RPBE gives N2 on an otherwise clean W(110) surface (molecular adsorbate, areal density 0.88 nm⁻²) a shortest N-W bond length between adsorbate and surface of 2.08 angstrom.